[SOGGA] NbMn3Ga2C2 (P3m1), spins ferromagnetic: calculated band gap = 0.00 eV